DFT results

C14H13AgClN5O4 in P21/m by r2SCAN+rVV10 → average Bader charge of Ag 0.62 e, average Bader charge of C 0.31 e, average Bader charge of O -1.05 e, average Bader charge of N -1.11 e, average Bader charge of H 0.11 e, average Bader charge of Cl 3.27 e
Rh2AuGa in P4/mmm by r2SCAN meta-GGA → imaginary part of the interband dielectric function at 0.5 eV 46, imaginary part of the interband dielectric function at 0.75 eV 31, imaginary part of the interband dielectric function at 1 eV 28, imaginary part of the interband dielectric function at 1.25 eV 23, imaginary part of the interband dielectric function at 1.5 eV 22, imaginary part of the interband dielectric function at 2 eV 20
CsTeSe3 in P21/c by r2SCAN+rVV10 → principal component of the electric field gradient at the cesium site 2.59 ×10²¹ V/m², asymmetry parameter of the electric field gradient at Cs 0.11, Cs quadrupolar coupling constant CQ (absolute value) 0.215 MHz, highest nuclear quadrupole resonance frequency of cesium 0.046 MHz, principal component of the electric field gradient at the tellurium site -99.9 ×10²¹ V/m², asymmetry parameter of the electric field gradient at Te 0.09
ScPd5Ge in P4/mmm by r2SCAN meta-GGA → ε′(633 nm) 7.2, imaginary part of the relative permittivity at 633 nm 31